Calculated properties

Crystal & Space group & Case & Theory & Remark & CBM effective mass [mₑ] & expt. \\
\hline
monoclinic Mg$_{3}$ScAlSiO$_{8}$ & Cm & - & SCAN+rVV10 & - & 0.44 & - \\
rhombohedral ZrSHCl & R3m & 2D sheet, 1 layer & GGA-PBEsol & - & 2.42 & - \\
rhombohedral GeBi$_{2}$S$_{4}$ & R$\bar{3}$m & 2D sheet, 1 layer & rVV10 & - & 0.16 & - \\
monoclinic LaTaN$_{2}$O & P2$_{1}$/m & - & r²SCAN & - & 0.70 & - \\
monoclinic Sr$_{2}$Pb$_{4}$Te$_{3}$Se$_{3}$ & C2/m & - & GGA-PBEsol & - & 0.20 & - \\
CsKMg2Sb2 & P4mm & - & BEEF-vdW & - & 0.14 & - \\
Pt3NiO8 & R-3m & sheet, 1 layer & HSE & - & 3.09 & - \\
InGa2AlO6 & C2/c & - & GGA-PBEsol & - & 0.26 & - \\
rhombohedral MgI$_{2}$ & R$\bar{3}$m & 2D sheet, 1 layer & r²SCAN+rVV10 & - & 0.39 & - \\
monoclinic WMoS$_{3}$Se & C2/m & 2D sheet, 2 layers & HSE06+D3(BJ) & - & 0.41 & - \\
monoclinic HgZn$_{4}$SeTe$_{4}$ & Cm & - & r²SCAN & - & 0.09 & - \\
orthorhombic Pb$_{4}$Mg$_{2}$Ge$_{2}$SeS$_{7}$ & Fmm2 & - & LMBJ & - & 0.24 & - \\
Fr2MgF4 & I4/mmm & - & GGA-PBEsol & - & 0.35 & - \\
InGa2TeSSe & Cm & - & rev-vdW-DF2 & - & 0.21 & - \\
AlSb & P42/mnm & - & HSE & - & 0.22 & AlSb (F-43m): electron mass = 0.39 m_e (300 K) \\
monoclinic Hf$_{2}$ZrS$_{2}$Se$_{4}$ & C2/m & - & vdW-DF-C09 & doubtful & 0.47 & - \\
CsThS2F & P21/m & - & r²SCAN & doubtful & 1.24 & - \\
trigonal RbCdInCl$_{6}$ & P312 & - & HISS & - & 0.61 & - \\
tetragonal BeCu$_{2}$Br$_{4}$ & I$\bar{4}$2m & - & GGA-PBEsol & - & 0.25 & - \\
monoclinic NbCl$_{3}$Br & C2/m & - & LDA & - & 1.28 & - \\
ordered BeSn0.5Si0.5SbAs & P1 & - & HSE & - & 0.27 & - \\
monoclinic Na$_{4}$Lu$_{4}$Se$_{5}$S$_{3}$ & Cm & - & GGA-PBEsol & - & 0.46 & - \\
tetragonal Ag$_{2}$AlGaS$_{4}$ & I$\bar{4}$ & - & r²SCAN & - & 0.22 & - \\
triclinic Mg$_{3}$ZnBi$_{2}$Sb$_{2}$N$_{8}$ & P1 & - & GGA-PBEsol & - & 0.63 & - \\